First-principles data

r2SCAN+U with independent particles and HSE06's gap, where absorption reaches 1 per μm run on Ti2Al6Mg6BaO20 in R-3, rhombohedral, gap: HSE06, wavelength: 589, thickness: 500 (remark: by direct transitions alone, 0.07 eV above the indirect gap) finished: E(α = 1 μm⁻¹) = 5.50 eV
r2SCAN+U with independent particles and HSE06's gap, where absorption reaches 1 per μm run on CoZr4(AsO4)6 in R-3, gap: HSE06, wavelength: 589, thickness: 500 (remark: 0.89 eV above the gap) finished: E(α = 1 μm⁻¹) = 6.04 eV